Ba₂CaMoO₆ [#12] by r²SCAN → r2SCAN band gap without spin-orbit coupling 2.58 eV
TiIrP [#11] by r²SCAN → average interband ε₂ between 800 and 2500 nm 28
NdCoGe3 [I4mm] by r²SCAN → 5d orbital population per Nd atom (occupied states) 2.3, mean energy of the filled neodymium 5d states measured from the Fermi level -3.26 eV, 3d orbital population per Co atom (occupied states) 8.0, mean energy of the filled cobalt 3d states measured from the Fermi level -1.98 eV, 4s orbital population per Ge atom (occupied states) 1.4, mean energy of the filled germanium 4s states measured from the Fermi level -8.75 eV
AgClF [#15] by r²SCAN shifted to the HSE06 gap → direct absorption onset at α = 10 μm⁻¹ 1.79 eV, ideal solar conversion efficiency of a 0.5 micron thick PV cell without phonon-assisted absorption 28.8 %